Formula & Symmetry & System & Method & Result \\
\hline
W$_{2}$Mo & No. 65 & - & PBEsol+DMFT & maximum dynamically screened moment of a d shell in the paramagnetic state 0.000 Bohr magnetons; maximum short-time (τ = 0) d-shell moment 1.712 Bohr magnetons; quasi-particle mass in units of the bare band mass 1.035 \\
ZrMn$_{2}$As$_{2}$ & No. 139 & - & PBEsol+DMFT & maximum dynamically screened moment of a d shell in the paramagnetic state 2.871 Bohr magnetons; maximum short-time (τ = 0) d-shell moment 3.204 Bohr magnetons \\
Mg2RuPtCu4 & I4/mmm & - & PBEsol+DMFT & maximum dynamically screened moment of a d shell in the paramagnetic state 0.521 Bohr magnetons; maximum short-time (τ = 0) d-shell moment 1.426 Bohr magnetons; quasi-particle mass in units of the bare band mass 1.493 \\
Cu$_{2}$Ga$_{2}$S$_{5}$ & No. 164 & fixed Mn$_{2}$Ga$_{2}$S$_{5}$ cell & PBEsol+DMFT & maximum dynamically screened moment of a d shell in the paramagnetic state 0.023 Bohr magnetons; maximum short-time (τ = 0) d-shell moment 0.362 Bohr magnetons; quasi-particle mass in units of the bare band mass 1.004 \\
ScRuPtSn & No. 119 & - & PBEsol+DMFT & maximum dynamically screened moment of a d shell in the paramagnetic state 0.053 Bohr magnetons; maximum short-time (τ = 0) d-shell moment 1.426 Bohr magnetons; quasi-particle mass in units of the bare band mass 1.079 \\
LaCo$_{2}$Ge$_{2}$ & No. 139 & - & PBEsol+DMFT & maximum dynamically screened moment of a d shell in the paramagnetic state 0.284 Bohr magnetons; maximum short-time (τ = 0) d-shell moment 1.440 Bohr magnetons; quasi-particle mass in units of the bare band mass 1.415 \\
PtNi$_{2}$ & No. 63 & - & PBEsol+DMFT & maximum dynamically screened moment of a d shell in the paramagnetic state 0.335 Bohr magnetons; maximum short-time (τ = 0) d-shell moment 1.064 Bohr magnetons; quasi-particle mass in units of the bare band mass 1.901 \\
FeGe2 & I4/mcm & -2.4% uniaxial strain along [001], other dimensions held & PBEsol+DMFT & maximum dynamically screened moment of a d shell in the paramagnetic state 0.923 Bohr magnetons; maximum short-time (τ = 0) d-shell moment 1.882 Bohr magnetons; quasi-particle mass in units of the bare band mass 2.667 \\
TiMoCo$_{6}$ & No. 123 & fixed TiMoRu$_{6}$ cell & PBEsol+DMFT & maximum dynamically screened moment of a d shell in the paramagnetic state 0.631 Bohr magnetons; maximum short-time (τ = 0) d-shell moment 1.821 Bohr magnetons; quasi-particle mass in units of the bare band mass 2.020 \\
TiTaZn$_{4}$ & No. 123 & - & PBEsol+DMFT & maximum dynamically screened moment of a d shell in the paramagnetic state 0.459 Bohr magnetons; maximum short-time (τ = 0) d-shell moment 1.752 Bohr magnetons; quasi-particle mass in units of the bare band mass 1.374 \\
CrAlS$_{3}$ & No. 36 & - & PBEsol+DMFT & maximum dynamically screened moment of a d shell in the paramagnetic state 3.129 Bohr magnetons; maximum short-time (τ = 0) d-shell moment 3.332 Bohr magnetons \\
Y$_{3}$PtNi$_{2}$ & No. 123 & - & PBEsol+DMFT & maximum dynamically screened moment of a d shell in the paramagnetic state 0.059 Bohr magnetons; maximum short-time (τ = 0) d-shell moment 1.007 Bohr magnetons; quasi-particle mass in units of the bare band mass 1.150 \\
RhZr & Pm-3m & - & PBEsol+DMFT & maximum dynamically screened moment of a d shell in the paramagnetic state 0.082 Bohr magnetons; maximum short-time (τ = 0) d-shell moment 1.229 Bohr magnetons; quasi-particle mass in units of the bare band mass 1.070 \\
FeNiPd$_{2}$P$_{2}$ & No. 115 & - & PBEsol+DMFT & maximum dynamically screened moment of a d shell in the paramagnetic state 0.123 Bohr magnetons; maximum short-time (τ = 0) d-shell moment 1.678 Bohr magnetons; quasi-particle mass in units of the bare band mass 1.200 \\
Nb$_{5}$Fe & No. 123 & (001) in-plane biaxial strain of +1.6% & PBEsol+DMFT & maximum dynamically screened moment of a d shell in the paramagnetic state 0.753 Bohr magnetons; maximum short-time (τ = 0) d-shell moment 1.985 Bohr magnetons; quasi-particle mass in units of the bare band mass 1.431 \\
La$_{3}$FeSn & No. 99 & - & PBEsol+DMFT & maximum dynamically screened moment of a d shell in the paramagnetic state 0.131 Bohr magnetons; maximum short-time (τ = 0) d-shell moment 1.672 Bohr magnetons; quasi-particle mass in units of the bare band mass 1.083 \\
Sr$_{2}$Co$_{3}$Ge & No. 166 & - & PBEsol+DMFT & maximum dynamically screened moment of a d shell in the paramagnetic state 0.508 Bohr magnetons; maximum short-time (τ = 0) d-shell moment 1.431 Bohr magnetons; quasi-particle mass in units of the bare band mass 1.985 \\
Ni$_{2}$GeO$_{4}$ & No. 227 & at a pressure of 12 GPa & PBEsol+DMFT & maximum dynamically screened moment of a d shell in the paramagnetic state 1.860 Bohr magnetons; maximum short-time (τ = 0) d-shell moment 1.897 Bohr magnetons \\
TiZrSb & I4/mmm & - & PBEsol+DMFT & maximum dynamically screened moment of a d shell in the paramagnetic state 0.371 Bohr magnetons; maximum short-time (τ = 0) d-shell moment 1.722 Bohr magnetons; quasi-particle mass in units of the bare band mass 1.202 \\
MnAgF6 & #148 & cell parameters taken from ReAgF6 & PBEsol+DMFT & maximum dynamically screened moment of a d shell in the paramagnetic state 3.003 Bohr magnetons; maximum short-time (τ = 0) d-shell moment 3.174 Bohr magnetons \\
Ta$_{3}$Mo$_{2}$WB$_{6}$ & No. 5 & - & PBEsol+DMFT & maximum dynamically screened moment of a d shell in the paramagnetic state 0.047 Bohr magnetons; maximum short-time (τ = 0) d-shell moment 1.706 Bohr magnetons; quasi-particle mass in units of the bare band mass 1.031 \\
Mg$_{2}$NbPd$_{3}$ & No. 123 & - & PBEsol+DMFT & maximum dynamically screened moment of a d shell in the paramagnetic state 0.166 Bohr magnetons; maximum short-time (τ = 0) d-shell moment 1.791 Bohr magnetons; quasi-particle mass in units of the bare band mass 1.104 \\
bulk Janus 3R-MoSSe & - & at a pressure of 2 GPa & PBEsol+DMFT & maximum dynamically screened moment of a d shell in the paramagnetic state 0.000 Bohr magnetons; maximum short-time (τ = 0) d-shell moment 1.739 Bohr magnetons \\
NiPt$_{2}$Co & No. 123 & - & PBEsol+DMFT & maximum dynamically screened moment of a d shell in the paramagnetic state 1.595 Bohr magnetons; maximum short-time (τ = 0) d-shell moment 1.919 Bohr magnetons; quasi-particle mass in units of the bare band mass 3.071 \\